| Formula | Symmetry | Case | Functional | Remark | Result |
|---|---|---|---|---|---|
| zirconium monosulfide | P4/nmm | +2.25% [100]/[001] shear strain | PBEsol | - | mean nearest-neighbour distance 2.585 Å; shortest Zr–X distance (X in the first shell) 2.585 Å; maximum first-shell bond length around zirconium 2.767 Å |
| ZrPd2Si2 | I4/mmm | fixed ZrNi2Si2 cell | PBEsol | - | mean nearest-neighbour distance 2.338 Å; ⟨d⟩ from the Pd site to its 4 NNs 2.302 Å |
| BaV2H2 | P-3m1 | - | PBEsol | doubtful | mean nearest-neighbour distance 1.876 Å; average distance from the V site to the atoms in its nearest-neighbour shell 1.707 Å |
| In2AlN3 | P3m1 | fixed Ga2AlN3 cell | PBEsol | - | mean nearest-neighbour distance 1.884 Å; ⟨d⟩ from the In site to its 4 NNs 1.986 Å |
| wurtzite mercuric sulfide | P6_3mc | - | PBEsol | doubtful | mean nearest-neighbour distance 2.547 Å |
| rock salt zirconium monocarbide | Fm-3m | +3.38% [110]/[001] shear strain | PBEsol | - | mean nearest-neighbour distance 2.335 Å; shortest Zr–X distance (X in the first shell) 2.335 Å; maximum first-shell bond length around zirconium 2.335 Å |
| Ti2Pt2GeSi | P-4m2 | +4.5% [001]/[110] shear strain | PBEsol | - | mean nearest-neighbour distance 2.518 Å; shortest Ti–X distance (X in the first shell) 2.507 Å; maximum first-shell bond length around titanium 2.594 Å |
| boron arsenate | I-4 | fixed BPO4 cell | PBEsol | - | mean nearest-neighbour distance 1.507 Å; ⟨d⟩ from the As site to its 4 NNs 1.715 Å |
| W2RuCu | I4/mmm | fixed Ta2RuCu cell | PBEsol | - | mean nearest-neighbour distance 2.745 Å; ⟨d⟩ from the W site to its 12 NNs 2.767 Å |
| rhombohedral perovskite potassium niobium oxide | - | +1% [0001] uniaxial strain, lateral dimensions fixed | PBEsol | - | mean nearest-neighbour distance 2.072 Å; shortest Nb–X distance (X in the first shell) 1.898 Å; maximum first-shell bond length around niobium 2.129 Å |
| TiGa3 | P4/mmm | fixed TiAl3 cell | r2SCAN | - | mean nearest-neighbour distance 2.764 Å; ⟨d⟩ from the Ga site to its 12 NNs 2.865 Å |
| rutile ruthenium(IV) oxide | - | +1% [001] uniaxial strain, lateral dimensions fixed | PBEsol | - | mean nearest-neighbour distance 1.938 Å; shortest O–X distance (X in the first shell) 1.938 Å; maximum first-shell bond length around oxygen 1.982 Å |
| Mo2Al3 | I4/mmm | fixed Ru2Al3 cell | PBEsol | - | mean nearest-neighbour distance 2.587 Å; ⟨d⟩ from the Mo site to its 14 NNs 2.765 Å |
| NiB | Cmcm | +3% biaxial strain in the (001) plane, other dimensions held | PBEsol | - | mean nearest-neighbour distance 1.976 Å; shortest Ni–X distance (X in the first shell) 2.155 Å; maximum first-shell bond length around nickel 2.191 Å |
| AgLi | I4_1/amd | - | PBEsol | doubtful | mean nearest-neighbour distance 2.767 Å |
| K2AuP | Cmcm | fixed K2AgP cell | PBEsol | - | mean nearest-neighbour distance 2.850 Å; ⟨d⟩ from the Au site to its 2 NNs 2.401 Å |
| BaSi4 | I4/mmm | on the lattice of BaAl4 | PBEsol | - | mean nearest-neighbour distance 2.701 Å; average distance from the Si site to the atoms in its nearest-neighbour shell 2.599 Å |
| PdAuGaSb | P3m1 | fixed PdAuSnSb cell | PBEsol | - | mean nearest-neighbour distance 2.717 Å; ⟨d⟩ from the Ga site to its 6 NNs 2.785 Å |
| RuAgRh2 | P3m1 | fixed RuAgCu2 cell | PBEsol | - | mean nearest-neighbour distance 2.593 Å; ⟨d⟩ from the Rh site to its 12 NNs 2.645 Å |
| indium | I4/mmm | +2.4% [100] uniaxial strain, lateral dimensions fixed | PBEsol | - | mean nearest-neighbour distance 3.298 Å |
| antifluorite lithium selenide | - | +2% [111] uniaxial strain, lateral dimensions fixed | PBEsol | - | mean nearest-neighbour distance 2.587 Å; shortest Se–X distance (X in the first shell) 2.587 Å; maximum first-shell bond length around selenium 2.621 Å |
| YMgGe | P6_3/mmc | fixed YAuGe cell | r2SCAN | - | mean nearest-neighbour distance 2.754 Å; ⟨d⟩ from the Mg site to its 3 NNs 2.553 Å |
| cubic sodium sulphide | - | biaxially strained by +3% in the (110) plane, cell otherwise fixed | PBEsol | - | mean nearest-neighbour distance 2.848 Å; shortest S–X distance (X in the first shell) 2.848 Å; maximum first-shell bond length around sulfur 2.891 Å |
| zinc-blende BP | F-43m | +2% uniaxial strain along [111], other dimensions held | PBEsol | - | mean nearest-neighbour distance 1.965 Å; shortest P–X distance (X in the first shell) 1.965 Å; maximum first-shell bond length around phosphorus 1.988 Å |